| formula | system | method | remark | quadrupole coupling C_Q of ⁶⁷Zn [MHz] |
|---|---|---|---|---|
| amorphous InGaZnO4 | Zn atom (bonded to 5 O; 2.84 Å from the defect) at interstitial H (charge -1; as H on metal; nearest metals Zn at 1.6 Å, In at 2.1 Å, Zn at 2.8 Å, In at 3.0 Å and Ga at 3.3 Å) | HSE06 on r2SCAN geometries | such values missed their lab check; a learned potential made the glass; usually not the lowest form at this charge | 21.0 |